Simulation summary

At the scalar-relativistic r²SCAN level, the isolated neutral B–Zn diatomic system (lowest electronic state found, unrestricted calculation) shows an expectation value of the S² operator with the atoms 0.35 Å apart of 0.76, an expectation value of the S² operator with the atoms 0.4 Å apart of 0.76, an expectation value of the S² operator with the atoms 0.45 Å apart of 0.76, an expectation value of the S² operator with the atoms 0.5 Å apart of 0.76, an expectation value of the S² operator with the atoms 0.6 Å apart of 3.75 and an expectation value of the S² operator with the atoms 0.7 Å apart of 3.75.
At the transition-state theory on ωB97M-V//r²SCAN+rVV10 level, the reaction Mo(cht)(CO)3 → Mo(cht)(CO)2* + CO (Mo(cht)(CO)3 = tricarbonyl(cycloheptatriene)molybdenum) at a full inhibitor layer of butanal (bound by butanal → C4H8O*; 0.9 per nm²) on a-Si3N4 surface bearing 4.3 NH2 groups and 4.3 NH groups per nm² (10 Pa gas pressure, 1.16 nm² cell) (remark: not checked against measurements; its edge-sharing tetrahedra may be unusually reactive; one patch of a glass that a learned potential made; the slab has a lower form; with estimated vibrations) shows an Arrhenius activation energy for product desorption into the gas phase at 250 °C of 0.16 eV and a 250 °C desorption rate constant of the gaseous product, as log10(k/s⁻¹) of 12.1.
According to DD-PBE0 on HSE06 geometries, As on Si's site next to interstitial F in diamond cubic Si (space group Fd-3m) (charge +1, spin 1/2, about Cs symmetry, nucleus: Si with 4 Si at 2.32 to 2.35 Å, 2.32 Å from the atom with the most spin, mean of 2 alike) (remark: this charge is never the stable one; probably depends on the cell's size; the isotropic part lacks core polarization) has a ²⁹Si isotropic hyperfine coupling constant of -32.4 MHz and a silicon-29 dipolar hyperfine coupling constant (A∥ − A_iso)/2 of -2.28 MHz.
At the DFT-r2SCAN level, wurtzite GaN with Ca on 16.7% of the cation sites and Si on 16.7% of the cation sites ((0001) film at -2% biaxial strain, one quasi-random Ga32Ca8Si8N48 cell, single domain) (remark: the same calculation in r2SCAN+rVV10 missed its lab check; functionals disagree widely) shows a d33,eff of a clamped film along the film normal of 0.62 pm/V.
According to LDA on r²SCAN geometries, the (0001) intrinsic stacking fault with ...ABABCACA... stacking in Ru (space group P6_3/mmc) (compressed by 3% perpendicular to the plane, with the work term for that constant stress included) (remark: not checked against measurements) has a planar fault energy of 837 mJ/m².
At the binary-encounter-Bethe (BEB) theory on Hartree-Fock orbitals with an ωB97M-V threshold level, gaseous TiF3(NH3) (name: amminetrifluorotitanium) (remark: not checked against measurements; Hartree-Fock's electronic state may differ from DFT's) shows a total EI cross section (50 eV) of 6.78 Å², a total EI cross section (70 eV) of 8.00 Å², a total EI cross section (100 eV) of 8.56 Å², a total EI cross section (200 eV) of 7.81 Å², a total EI cross section (500 eV) of 5.14 Å² and a total EI cross section (1000 eV) of 3.27 Å².
At the HSE06 on r²SCAN geometries level, an O atom (bonded to 4 In; 3.48 Å from the defect) at interstitial H (charge -1; as a hydroxyl; nearest metals In at 2.6 Å, In at 2.6 Å, In at 2.6 Å, In at 2.7 Å and In at 3.4 Å) in amorphous oxide with a metal composition of In:Ga:Zn = 10:1:1 (remark: such values missed their lab check; a learned potential made the glass; it may ionize in a larger cell; metals trap two of the electrons, and in HSE06 such forms are almost never as stable as charge +1) shows a C_Q (e²qQ/h) of ¹⁷O of 2.31 MHz.
At the r²SCAN-D4//ωB97X-D3(BJ) (ωB97X-V for some structures) level, the vapor-phase conversion of WOF4 and Si2H6 into WH(O)F3 and SiH3SiH2F by exchange of ligands (remark: not checked against measurements) shows an activation enthalpy ΔH‡ at 298 K for the singlet pathway from isolated reactants of 80.1 kJ mol⁻¹.
At the rev-vdW-DF2 on r²SCAN+rVV10 geometries level, one H2 molecule in Nb2O5 in non-crystalline form (remark: not checked against measurements; a learned potential made the glass) shows an insertion energy at the most favorable site (from the gas phase, negative when bound, median across 5 cells) of -0.10 eV.
According to DFT-r2SCAN, an O atom (bonded to 2 Ga and 1 Zn; 1.50 Å from the defect) at interstitial H (charge +1; as a hydroxyl; nearest metals Zn at 2.5 Å, Zn at 2.5 Å, In at 2.5 Å, Ga at 2.8 Å and Ga at 2.8 Å) in amorphous oxide with a metal composition of In:Ga:Zn = 4:2:3 (remark: such values missed their lab check; a learned potential made the glass) has a C_Q (e²qQ/h) of ¹⁷O of 3.88 MHz and an asymmetry parameter η of the electric field gradient tensor of 0.89.
At the r²SCAN ΔSCF on r²SCAN+rVV10 geometries level, a surface Ga atom (bonded to 4 O; 1.7 Å below the adsorbate-free surface's top heavy atom; one of 2 alike) beside the adsorbed product of the step O-H* + O-Mg(C5H5)* → (O)2Mg* + CpH (earlier: MgCp2 binds at O-H and loses Cp as CpH) on amorphous InGaZnO4 with a surface OH density of 6.9 nm⁻² (at a coverage of 0.86/nm²) (remark: its lab check passed, but had no case like this; one small patch, and a learned potential made the glass; the surface is metastable, as it has a lower form; its calibration, in a metal, may not carry over; the product may have lower forms) shows a Ga 2p3/2 core ionization energy (relative to the vacuum level of the surface with no adsorbate, calibrated using one experimental peak) of 1121.59 eV.
At the PBE0-D3(BJ)//ωB97X-D3(BJ) level, the gas-phase metathesis Si(CH3)3(N(CH3)2) + AlH3 → SiH(CH3)2(N(CH3)2) + AlH2(CH3) (remark: not checked against measurements) shows a ΔH of reaction at 298 K of 2.0 kJ mol⁻¹.